crystal; space group; system; functional; remark; result
tetragonal Mn14CrCo; P4/mmm; at 12 gigapascals; r²SCAN; -; "cell length a 4.864 Å; lattice parameter c 6.833 Å; density 9.039 g cm⁻³; nearest-neighbor distance averaged over all atoms 2.416 Å; minimum first-shell coordination distance d_min of Cr 2.432 Å; maximum distance from Cr to its first-shell neighbors 2.440 Å"
orthorhombic ordered Si0.5Ge0.5; Pnnm; -; GGA-PBEsol; -; cell volume per atom 21.4 Å³ per atom
InAl6Sb7; R3; -; HSE; -; "density 4.454 g cm⁻³; nearest-neighbor distance averaged over all atoms 2.678 Å; cell length a 11.63 Å; lattice parameter c 10.77 Å; average of the 4 shortest interatomic distances from the Al site 2.674 Å"
cubic BaTiPb2O6; F-43m; -; revPBE0; -; computed bandgap energy 3.99 eV
rhombohedral MnFe3Ge4; R3; -; GGA-PBEsol; -; magnetization M 0.63 μ_B/atom
Zn3S2Se; R3m; -; HSE; -; average electron effective mass 0.18 m₀
tetragonal Pt4FeZn3; I4/mmm; -; r²SCAN; -; magnetization M 0.50 μ_B/atom
orthorhombic NaCrHfO4; Pmc2_1; -; PBE+U; -; magnetization M 0.43 μ_B/atom
rhombohedral Ir2CuAl4; R-3m; -; PET-OMAD-S (machine-learned potential); -; formation energy per atom -0.66 eV/atom
monoclinic Sc4As2Se3; C2/m; ε_[010] = +1.5%, uniaxial; GGA-PBEsol; -; cell volume per atom 22.2 Å³ per atom
monoclinic Pt3AgAu; Cm; R3m ordered phase; r²SCAN; -; "cell length a 4.845 Å; lattice parameter b 8.388 Å; lattice parameter c 11.95 Å; density 18.44 g cm⁻³; nearest-neighbor distance averaged over all atoms 2.796 Å"
hexagonal ordered Zr0.5Hf0.5Ga2; P6/mmm; -; GGA-PBEsol; -; "density of electronic states g(E) within roughly 0.2 eV on either side of the Fermi level 0.189 states/eV per atom; Hill-averaged shear modulus GH 73.44 GPa; polycrystalline Young's modulus (Hill) 183.7 GPa; elastic modulus C11 237.8 GPa; elastic modulus C12 94.09 GPa; elastic modulus C13 75.68 GPa"
cubic Ta7Pd; Pm-3; -; LDA; -; computed bandgap energy 0.00 eV
orthorhombic In8Ga2AsPSb8; C222; -; GAM; doubtful: it includes the strain energy of another functional's geometry; formation energy per atom -0.04 eV/atom
orthorhombic BaFeCoP2; F222; -; BEEF-vdW; -; density of electronic states g(E) within roughly 0.4 eV on either side of the Fermi level 0.568 states/eV per atom
trigonal H2Ca2O3; P-3m1; ε_[11-20] = -0.8%, uniaxial; GLLB-SC; -; average electron effective mass 0.58 m₀
trigonal In3Ga4BSb8; P3m1; +2.4% strain along [11-20], no Poisson relaxation; GGA-PBEsol; -; computed bandgap energy 0.00 eV
CaGaSbS; R3m; -; PET-OMat-S (machine-learned potential); -; formation energy per atom -0.92 eV/atom
orthorhombic Ti3Ir2PdGaAl2; Amm2; -; LAK; -; cell volume per atom 15.6 Å³ per atom
Cd3HgS2Se2; R3m; +0.8% biaxial strain in the (11-20) plane; PET-OMat-S (machine-learned potential); -; "E(ε) − E(0) 0.880 meV per atom; mean in-plane stress σ∥ (positive = tensile) 0.618 GPa"
monoclinic Na2CaHfTe4; P2/m; -; GGA-PBEsol; -; cell volume per atom 29.6 Å³ per atom
cubic ZrCu4Zn; F-43m; -; LDA; -; cell volume per atom 12.9 Å³ per atom
Be2BO3H; R-3c; +3% biaxial strain in the (0001) plane; mTASK; -; average electron effective mass 3.05 m₀
trigonal Fr4K2ICl5; P-3m1; at 2 gigapascals; HSE; -; relative volume change -11.07 %